First-principles data

* Mo substituting for Ru at the Σ3 (111)[1-10] symmetric tilt grain boundary in CsCl-type RuAl, 3.24 solute atoms per nm²: r²SCAN nearest-neighbour Mo–Ru spacing (minimum) 2.33 angstrom, nearest-neighbour Mo–Al spacing (minimum) 2.64 angstrom, Bader charge of the Mo solute -0.14 e, extra boundary-normal displacement of the grains compared with the clean boundary (positive = expansion) 0.07 angstrom